DFT results

When the gas-phase dissociative electron attachment e⁻ + Hf(OMe)4 → Hf(OMe)3⁻ + OCH3 is calculated with r2SCAN-D4//ωB97X-D3(BJ) (remark: not checked against measurements), the thermochemical threshold Eth(0 K) is 4.63 eV.

When the gas-phase dissociative electron attachment e⁻ + iPr-fmd → (CH3)2CHNCHNC(CH3)2 + H⁻ (parent molecule: the neutral radical of the N,N'-diisopropylformamidinato ligand) is calculated with CCSD(T)//ωB97X-D3(BJ) (remark: not checked against measurements), the thermochemical threshold Eth(0 K) is 0.68 eV.

When the reaction SO(OH)(g) + e⁻ → SO⁺(g) + OH(g) + 2e⁻ is calculated with ωB97M-V//ωB97X-D3(BJ) (remark: not checked against measurements), the thermochemical threshold Eth(0 K) is 13.22 eV.

We ran PBE0-D3(BJ)//ωB97X-D3(BJ) on the gas-phase ion-pair formation e⁻ + SiFCl2 → SiCl2⁺ + F⁻ + e⁻ (remark: not checked against measurements) and found that its thermochemical threshold Eth(0 K) is 10.87 eV.